Calculated properties

* rock salt FeO, +4.5% uniaxial strain along [111]: CHGNet 0.3.0 (machine-learned potential) E_strain 4.412 meV/atom, uniaxial stress (tension positive) 3.626 GPa
* TiPt3Si4 (space group Pm), -1.5% biaxial strain in the (001) plane: r2SCAN meta-GGA E_strain 5.628 meV/atom, average in-plane normal stress (+ tensile, − compressive) -3.989 GPa
* beta-Si3N4, -0.5% uniaxial strain along [0001]: DFT (PBEsol) E_strain 0.440 meV/atom, uniaxial stress (tension positive) -2.448 GPa
* HfZrTi2N4 (space group Cm), -1.5% uniaxial strain along [010]: PET-MAD-S 1.6 (machine-learned potential) E_strain 2.568 meV/atom, uniaxial stress (tension positive) -4.975 GPa
* SnSi2O6 (space group C222), +1% uniaxial strain along [010]: PET-OMat-S (machine-learned potential) E_strain 0.260 meV/atom, uniaxial stress (tension positive) 0.505 GPa
* Co2PtNi2 (space group R3m), +2.4% biaxial strain in the (11-20) plane: SevenNet-l3i5 (machine-learned potential) E_strain 10.72 meV/atom, average in-plane normal stress (+ tensile, − compressive) 5.913 GPa
* TiNb2TaC4 (space group P2/m), +4.5% uniaxial strain along [100], other dimensions held: MACE-MPA-0 (machine-learned potential) E_strain 36.93 meV/atom, uniaxial stress (tension positive) 22.64 GPa
* ScVSi2 (space group Pmn2_1), +2% biaxial strain in the (001) plane: PET-MAD-S 1.6 (machine-learned potential) E_strain 10.18 meV/atom, average in-plane normal stress (+ tensile, − compressive) 5.138 GPa